First-principles data

- Ca3P3Pd2Pt [P-62m, no. 189]: r2SCAN meta-GGA average volume per atom 19.9 A^3/atom